Calculated properties

Formula; Symmetry; System; Theory; Remark; Surface formation energy [J m-2]
corundum-type In2O3; R-3c; (0001) surface, 7.4 Å film; PBE+D3(BJ); doubtful: it includes the strain energy of another functional's geometry; 1.3
HfGeO4; Cmmm; (100) surface, 9.8 Å film; DFT (PBE); doubtful: it includes the strain energy of another functional's geometry; 0.9